Computed values

According to r²SCAN, vacancy-compensated Pbcn-HfO2 containing 6.25 at.% Y and 3.12 at.% Ti on a cation basis with 1.56% of its O sites empty (stress-free, Hf29Y2TiO63 SQS supercell, one configuration) (remark: not checked against measurements) has a smallest pseudocubic lattice constant of 4.935 angstrom, a bpc (apc ≤ bpc ≤ cpc) of 5.238 angstrom and a longest cell edge in the pseudocubic setting of 5.732 angstrom.